DFT results

| formula | symmetry | case | functional | remark | cell spin magnetic moment [μB] | largest on-site spin moment [μB] |
|---|---|---|---|---|---|---|
| Ca2AgO6At | R3 | neutral Ag vacancy, 40-atom cell | PBEsol | doubtful | 0.313 | 0.045 |
| V$_{2}$CdCl$_{6}$ (vanadium cadmium chloride) | C2/m, no. 12 | vanadium-site Ti (Ti$_\text{V}$), substituted fraction x = 1/6 | r2SCAN+rVV10 | not the ground state | 17 | 2.620 |
| BeAg2SiS4 | I-4 | Sb substituting for Si, 1 in 5 | r2SCAN+D3(BJ) | - | 1 | 0.129 |
| RbKBrI | P4/mmm | neutral I vacancy, 32-atom cell | r2SCAN | - | 1 | 0.010 |